DFT results

Task: estimate the DFT (r2SCAN) result for Ca3Ag2Zn4 (C2/m).
Answer: volume 22.2 Å³ per atom

Q: What does r²SCAN+rVV10 give for C10H6O2N2F6 (P-1)?
A: The mean electron mass is 2.90 electron masses.

Task: estimate the DFT (r2SCAN) result for cubic double perovskite Sr2CdWO6 (Fm-3m).
Answer: electron density of states mass 5.0 m_e, effective density of conduction states at 300 K 2.8e+20 per cm³, distance to the next conduction band 0.50 eV, hole mass 0.72 m_e, hole density of states mass 7.9 m_e and effective density of valence states at 300 K 5.6e+20 per cm³

Task: estimate the DFT (r2SCAN) result for yttrium pentaphosphide (P21/m).
Answer: r2SCAN gap without the coupling 0.33 eV

Q: What does DFT (r2SCAN) give for Ba2AuIn5 (Cmcm)?
A: The states at the Fermi level per eV per atom of its element (Ba 5d) is 0.43, the states at the Fermi level per eV per atom of its element (Au 5d) is 0.045, the states at the Fermi level per eV per atom of its element (In 5s) is 0.054 and the states at the Fermi level per eV per atom of its element (In 5p) is 0.28.

Q: What does DFT (r2SCAN) give for K2Na2IO6 (C2/m)?
A: The electrons per atom (filled shells, K 3p) is 6.0, the band centre from the valence band top (filled shells, K 3p) is -11.96 eV, the electrons per atom (filled shells, I 5p) is 1.4, the band centre from the valence band top (filled shells, I 5p) is -5.46 eV, the electrons per atom (filled shells, O 2p) is 5.0 and the band centre from the valence band top (filled shells, O 2p) is -1.86 eV.

Task: estimate the r²SCAN+U+rVV10 result for MnCr2O8 (P-3).
Answer: elastic constant (C11) 89.6 GPa, elastic constant (C12) -8.5 GPa, elastic constant (C13) 20.6 GPa, elastic constant (C33) 39.6 GPa, elastic constant (C44) 25.6 GPa and elastic constant (C14) -9.2 GPa

Task: estimate the GW (G0W0 from HSE06) result for GeV2O6 (P-1).
Answer: computed band gap 2.25 eV

Task: estimate the DFT (r2SCAN) result for La3AgZn3 (Imm2).
Answer: states at the Fermi level per eV per atom of its element (La 5d) 1.38, states at the Fermi level per eV per atom of its element (La 4f) 0.15, states at the Fermi level per eV per atom of its element (Ag 4d) 0.052 and states at the Fermi level per eV per atom of its element (Zn 3d) 0.012

Q: What does r²SCAN+rVV10 give for CsAcS2 (R-3m)?
A: The mean electron mass is 0.54 electron masses.

Q: What does DFT (r2SCAN) give for NiPt (Cm)?
A: The elastic constant (C11) is 340 GPa, the elastic constant (C12) is 136 GPa, the elastic constant (C13) is 164 GPa, the elastic constant (C22) is 380 GPa, the elastic constant (C23) is 165 GPa and the elastic constant (C33) is 321 GPa.

Task: estimate the DFT (r2SCAN) result for LaNiAuSn2 (P4/nmm).
Answer: states at the Fermi level per eV per atom of its element (La 5d) 0.53, states at the Fermi level per eV per atom of its element (La 4f) 0.096, states at the Fermi level per eV per atom of its element (Ni 3d) 0.38, states at the Fermi level per eV per atom of its element (Au 5d) 0.083, states at the Fermi level per eV per atom of its element (Sn 5s) 0.038 and states at the Fermi level per eV per atom of its element (Sn 5p) 0.29

Task: estimate the r²SCAN+rVV10 result for CuMnTe4 (P2/m).
Answer: electrons per atom (filled shells, Te 5p) 4.3 and band centre from the Fermi level (filled shells, Te 5p) -3.20 eV

Task: estimate the DFT (r2SCAN) result for Ba3Cu2Al7 (R-3m).
Answer: mean Bader basin volume (Ba) 26.0 Å³, mean Bader basin volume (Cu) 22.4 Å³ and mean Bader basin volume (Al) 21.1 Å³

Task: estimate the r²SCAN+rVV10 result for Li2AgAsSe4 (I-4).
Answer: energy above hull 53 meV/atom, cohesive energy 3.10 eV/atom and density 4.37 g/cm³

Task: estimate the DFT (r2SCAN) result for Sr2RhIrO6 (C2/m).
Answer: elastic constant (C46) 7.0 GPa

Task: estimate the DFT (r2SCAN) result for CaY3Ru2 (P4/mmm).
Answer: volume 25.4 Å³ per atom

Task: estimate the DFT (r2SCAN) result for MgIrPdZn (F-43m).
Answer: interband ε2 (3 eV) 8.9 and interband ε2 (5 eV) 6.0

Task: estimate the r²SCAN+rVV10 result for Ca3LaSb3 (P213).
Answer: nearest neighbours (Ca–Sb) 3.15 Å and nearest neighbours (La–Sb) 3.18 Å

Q: What does DFT (r2SCAN) give for SrZnSbH (P4/nmm)?
A: The mean Bader basin volume (Sr) is 19.6 Å³, the mean Bader basin volume (Zn) is 16.6 Å³, the mean Bader basin volume (Sb) is 37.3 Å³ and the mean Bader basin volume (H) is 12.4 Å³.

Task: estimate the hybrid DFT (HSE06) result for CaSO3 (P21/m).
Answer: computed least direct gap 5.81 eV and computed band gap with spin-orbit coupling 5.81 eV

Q: What does DFT (r2SCAN) give for CaZnGa4 (Cmcm)?
A: The quadrupole coupling size (Zn) is 1.71 MHz and the highest NQR line (Zn) is 0.488 MHz.

Task: estimate the DFT (r2SCAN) result for SrCaHf2O6 (Pmc21).
Answer: distance to the next valence band 0.00 eV

Task: estimate the DFT (r2SCAN) result for LaPt2Zn9 (I41/amd).
Answer: computed band gap with spin-orbit coupling 0.00 eV

Task: estimate the DFT (r2SCAN) result for SrLa2Sn9 (P4/mmm).
Answer: computed band gap 0.00 eV

Task: estimate the DFT (r2SCAN) result for Sr2Ru2O7 (Fd-3m).
Answer: permittivity at 633 nm (ε1) 4.8 and permittivity at 633 nm (ε2) 11

Task: estimate the r²SCAN+U result for Ag2PbNpBr8 (P-1).
Answer: volume 33.8 Å³ per atom

Task: estimate the r²SCAN shifted to the HSE06 gap result for Na5PS4F2 (Amm2).
Answer: onset of direct absorption at 1 per μm 4.04 eV, computed onset above band gap 0.35 eV, onset of direct absorption at 10 per μm 5.11 eV, direct absorption at 589 nm 0.00 per μm and efficiency of an ideal solar cell 0.5 μm thick by direct absorption 0.1 %

Q: What does DFT (r2SCAN) give for 193Ir Mössbauer spectroscopy of VRuIr2 (P4/mmm)?
A: The isomer shift against Ir metal (Ir) is 1.08 mm/s.

Task: estimate the r²SCAN+rVV10 result for SrSAt (C2/m).
Answer: mean electron mass 1.20 electron masses

Task: estimate the DFT (r2SCAN) result for Sc8PSe4S3 (R-3m).
Answer: width of hyperbolic range 0.45 eV and mean interband ε2 from 800 to 2500 nm 15

Q: What does DFT (r2SCAN) give for AcRuAsH (P4/nmm)?
A: The plasma frequency is 3.13 eV, the rms Fermi velocity is 3.99 ×10⁵ m/s, the resistivity times mean free path is 20.8 ×10⁻¹⁶ Ω m², the lowest plasma frequency is 3.05 eV, the highest plasma frequency is 3.28 eV and the resistivity times mean free path along best axis is 20.6 ×10⁻¹⁶ Ω m².